Simulation summary

With r2SCAN meta-GGA, we obtain for the Fe7V6(11-26) surface (space group R-3m) a surface energy of 2.55 J m-2.
With r2SCAN meta-GGA, we obtain for the Cu6Pd6La(031) surface (space group Immm) a surface energy of 1.59 J m-2.
With r2SCAN+rVV10, we obtain for the Heusler GaHfNi2(331) surface (no spin) a surface energy of 2.32 J m-2.
With DFT (PBEsol), we obtain for the InAcCa(11-22) surface (space group P63/mmc) a surface energy of 0.93 J m-2.
With r2SCAN+rVV10, we obtain for the Ru2ZrY(113) surface (space group P4/mmm) a surface energy of 2.42 J m-2.
With r2SCAN+rVV10, we obtain for the (213) surface of ZnSnBi2 (space group I-42d) a surface energy of 0.57 J m-2.
With r2SCAN meta-GGA, we obtain for the NbNa16Rb8Sb7Se32(101) surface (space group I-42m) (remark: may be polar) a surface energy of 0.36 J m-2.
Calculations on the (011) face of Zn3(AsO4)2 (zinc orthoarsenate) (space group P21/c) with r2SCAN meta-GGA yield a surface energy of 0.50 J m-2.